Calculated properties

clean α-Al2O3(0001), surface Al atom (bonded to 3 O, and to I of the adsorbate; 0.5 Å above the adsorbate-free surface's top heavy atom) beside reacted TiI4 (split into I3Ti (on Al and O) and I (on Al)), coverage 0.73 per nm² | r²SCAN on r²SCAN+rVV10 geometries (remark: other products may be lower) | Bader charge of Al (ground state) 2.44 e | Bader charge of Al (with the core hole, counting its charge) 2.63 e